Computed values

PBE gives ferroelectric LiNbO3 (started as R3c) an energy per atom referenced to the R-3c structure of -29.83 meV per atom.

PBEsol gives In2O3 [Pnma] an energy per atom referenced to the R-3c structure of 185.9 meV per atom.

PBEsol predicts that YScO3 [I4/mcm] has an energy per atom referenced to the R-3c structure of 99.61 meV per atom.